formula  symmetry  case  method  remark  result
aqueous conversion of [CdF3(H2O)2]⁻ (distorted trigonal bipyramidal, singlet) to [CdF3(H2O)]⁻ (tetrahedral, singlet)  -  mass-balanced with liquid-phase water  ωB97M-V/SMD//B3LYP-D4 with no outer waters  not checked against measurements  standard Gibbs free energy change at 25 °C -1.7 kJ mol⁻¹
adsorbate-free Si(001)-(2×1)  -  reaction SiH3Cl(g) → SiH2Cl* + H* (dissociative adsorption) at neighbouring atoms of two dimers in one row (bare Si and bare Si), surface cell area 2.36 nm²  transition-state theory on r²SCAN+rVV10  this method missed its lab check on barriers; the path was followed in a higher electronic state  log10 of the reaction rate per free site in s⁻¹ from the gas at 1 Torr and 400 °C 2.6; log10 of the reaction rate per free site in s⁻¹ from the gas at 1 Torr and 600 °C 2.5; log10 of the reaction rate per free site in s⁻¹ from the gas at 1 Torr and 800 °C 2.5; log10 of the reaction rate per free site in s⁻¹ from the gas at 1 Torr and 1000 °C 2.5; log k (base 10, s⁻¹) referenced to the adsorbed state, T = 400 °C 10.1; log k (base 10, s⁻¹) referenced to the adsorbed state, T = 600 °C 10.7
the gas-phase ion-pair formation e⁻ + WOCl4(PMe3) → WOCl4⁻ + PMe3⁺ + e⁻  -  -  B2GP-PLYP-D3(BJ)//ωB97X-D3(BJ)  not checked against measurements  reaction threshold energy from thermochemistry at 0 K 5.47 eV
isolated neutral Na–Ga atom pair  -  pair energy minus the sum of the isolated-atom energies, lowest state found  scalar-relativistic CCSD(T)  not checked against measurements  V(r = 0.45 Å) 927.4 eV; V(r = 0.5 Å) 682.9 eV; V(r = 0.6 Å) 396.0 eV; V(r = 0.7 Å) 243.9 eV; V(r = 0.8 Å) 147.4 eV; V(r = 0.9 Å) 88.91 eV
interstitial Al in a-C:H (36 at.% H)  -  +1 charge state, Fermi level at the middle of the gap, averaged over supercells using the most stable site in each  r2SCAN  not checked against measurements; the glass is a bond-switching model; the glass settled further in some cells; charge or spin leaves the guest in some cells  solution energy relative to bulk Al 2.09 eV; solution energy (atomic Al reference) -1.50 eV
nitrogen-on-oxygen substitutional defect in amorphous indium-gallium-zinc oxide (In:Ga:Zn molar ratio of 2:1:1)  -  E_F = E_C, μ = ½E(N2) and ½E(O2), site with original d(O–Ga) = 1.84 Å, d(O–Zn) = 1.86 Å, d(O–In) = 2.14 Å  HSE06  a learned potential made the glass; not checked against measurements, and a related check on crystals missed; one site in one model  E_form, charge state -1 3.68 eV
the reaction I2* → 2 I* on Si-terminated NbSi2(10-12)  -  -  optB88-vdW//rev-vdW-DF2  the same calculation in rev-vdW-DF2 missed its lab check; the saddle is mainly another motion than the bond's breaking  activation energy from the adsorbed reactant 0.02 eV; transition-state energy referenced to the vapor-phase reactant -0.74 eV
the gas-phase dissociative ionization e⁻ + V(SH)4 → V(SH)3 + SH⁺ + 2 e⁻  -  -  CCSD(T)//ωB97X-D3(BJ)  not checked against measurements; some of this molecule's thresholds have a large triples correction  reaction threshold energy from thermochemistry at 0 K 13.20 eV
PtAl  P213  freestanding (110) thin film (t = 0.69 nm), 12-layer slab, Al-terminated on both sides, surface layer 0.65 Å above the next Al/Pt layer before relaxation  r2SCAN  -  g(E_F), electronic density of states per atom at the Fermi level 0.522 states/(eV atom)
self-trapped holes (a peroxide at charge +2) in amorphous In-Ga-Zn oxide (In:Ga:Zn = 1:1:4)  -  on atoms within a few Å of an O site at the top of the valence band, originally bonded to Zn at 1.93 Å, Zn at 1.98 Å, Zn at 2.00 Å, Zn at 2.04 Å  DD-PBE0  a learned potential made the glass; not checked against measurements, and a related check on crystals missed; a single hole may be bound too weakly; one site in one model; a lower form of another sort isn't counted  correlation energy U -0.81 eV
antipolar o-Hf0.5Zr0.5O2 (Pbca) with Ce substituted at 6.25% of the cation sites  -  -2% biaxial strain relative to the polar phase's (001) plane, lowest-energy orientation for this phase, one Hf15Zr15Ce2O64 SQS cell  HSE06 on r²SCAN+rVV10 geometries  not checked against measurements  calculated electronic band gap (counting any defect levels) 4.15 eV
EI fragmentation TiCl2(NH2)2 + e⁻ → [NH2]⁺ + TiCl2(NH2) + 2e⁻ (gas phase)  -  -  CCSD(T)//ωB97X-D3(BJ)  not checked against measurements; some of this molecule's thresholds have a large triples correction  reaction threshold energy from thermochemistry at 0 K 14.73 eV
Ni(tmeda)(C2H4)Cl adsorbed on Ni(111)  -  tmeda: tetramethylethylenediamine  rev-vdW-DF2  some starts fell apart, so it may be short-lived  longest C–N bond in the adsorbed species 1.49 Å; Ni–Cl bond length in the adsorbate 2.40 Å
gas-phase reaction InMe2(NEtMe) → InMe2(NHMe) + C2H4  -  -  ωB97M(2)//PBE0-D3(BJ)  not checked against measurements  Δ‡H at 298 K (one step) 265.4 kJ mol⁻¹
MeOH adsorbed on amorphous InGaZnO4 with 6.9 OH per nm²  -  coverage 0.86 per nm², reacted: split into CH3O (on Ga) and H (on O), 1 O-H bond opened  HSE06-D3//r²SCAN+rVV10  not checked against measurements; one small patch, and a learned potential made the glass; the surface is metastable, as it has a lower form; other products may be lower  adsorption energy of the reacted state relative to the gas-phase molecule (negative if exothermic) -1.13 eV
gas-phase reaction NH3 + SiCl(OSiH3)3 → HCl + Si(NH2)(OSiH3)3  -  second reactant: a molecular model of a chloride; surface modeled: silica  CCSD(T)//ωB97X-D3(BJ)  not checked against measurements  Δ_rH(298 K) 29.1 kJ mol⁻¹
BPSG (Si28B6P4O75 model, Si:B:P = 14:3:2)  -  one HF molecule, most favorable site in one cell, center to nearest glass atom 2.58 Å before insertion, shortest contact after insertion 1.56 Å for H–O  r²SCAN on r²SCAN+rVV10 geometries  not checked against measurements; the glass is a bond-switching model; for the intact gas, which may also react with the glass  solution energy (relative to the free gas, negative if bound) -0.75 eV
isolated neutral I–Hg atom pair  -  b = 0 trajectory on the lowest electronic state found, as a function of relative translational energy  scalar-relativistic CCSD(T)  not checked against measurements  apsis of the collision at 1000 eV 0.782 Å; apsis of the collision at 3000 eV 0.574 Å
a single Si adatom on bare β-Si3N4(0001)  -  -  r²SCAN+rVV10  not checked against measurements; the adatom is metastable, as it's lower once it enters or rearranges the surface; the program warned about an electronic state; the surface is metastable, as it has a lower form  adatom adsorption energy, E_ads = E(slab+atom) − E(slab) − E(atom) -4.856 eV
hydroxylated monoclinic HfO2(-111), with 2.3 terminal OH and 2.3 bridging OH per nm²  -  C atom (bonded to 3 H and Si; one of 3 alike) of intact adsorbed SiHMe3, coverage 0.76 per nm²  PBEsol ΔSCF on r²SCAN+rVV10 geometries  its lab check passed, but had no case like this  C 1s BE (vs. E_vac of the adsorbate-free surface, one-point calibration to experiment) 289.60 eV
freestanding Ga2O3 membrane with (001) faces and 6 cation layers, taken from the β polymorph (C2/m)  -  indices based on a 12.2 × 3.0 × 5.8 Å unit cell, +2% in-plane biaxial strain, no adsorbates  PBEsol on r²SCAN+rVV10 geometries  not checked against measurements  γ_surf (mean of both faces, relative to the equally strained crystal) 1.32 J/m^2; energy relative to the bulk β (C2/m) phase without strain 282.0 meV per cation; energy of the equally strained crystal that it was cut from relative to the bulk β (C2/m) phase without strain 16.3 meV per cation; magnitude of the vacuum potential step across the slab 0.01 eV
tungsten ad-atom on a single freestanding sheet of 2H-phase MoSe2  -  -  HSE06  the same atoms are lower as another defect; such values missed their lab check  acceptor ionization energy (0/-) 1.50 eV; (0/-) defect level below the bottom of the conduction band 0.47 eV; vacuum-referenced (0/-1) charge transition level -4.22 eV
amorphous In-Ga-Zn-O (In:Ga:Zn = 10:1:1)  -  In atom (bonded to 5 O; 3.67 Å from the defect) at an O vacancy holding two H (charge +2; as one H on metal and a hydroxyl; the missing O was bonded to 2 In, 1 Ga and 1 Zn; nearest metals In at 2.1 Å, Zn at 2.2 Å, In at 2.2 Å, Ga at 2.4 Å and Ga at 3.7 Å)  HSE06 on r²SCAN geometries  such values missed their lab check, which had only other elements; a learned potential made the glass; the sign means little, as η is near 1  ¹¹⁵In quadrupolar coupling constant C_Q 177 MHz
clean copper (111) surface  -  reaction Ru(EtCp)2 → C14H17Ru* + H* (by C-H scission; Ru(EtCp)2 = bis(ethylcyclopentadienyl)ruthenium) at a full inhibitor layer of HCOOH (bound by HCOOH → CHO2* + ½ H2; 6.7 per nm²), 1.48 nm² slab cell, gas phase at 10 Pa  transition-state theory on r²SCAN+rVV10  not checked against measurements; an unconfirmed saddle; assumes that the H is carried off; the inhibitors move aside, over an unknown barrier; with estimated vibrations  log10 of the net turnover frequency in s⁻¹ at 150 °C, neglecting competing reactions -18.7; log10 of the net turnover frequency in s⁻¹ at 250 °C, neglecting competing reactions -15.2; log10 of the net turnover frequency in s⁻¹ at 350 °C, neglecting competing reactions -12.9